{"formula": "BeTe", "sg": "F-43m", "case": "intrinsic stacking fault on (111)", "xc": "DFT (r2SCAN)", "expansion normal to the fault plane [Å]": 0.042, "electron potential-energy step across the fault, towards the cation face [eV]": -0.043}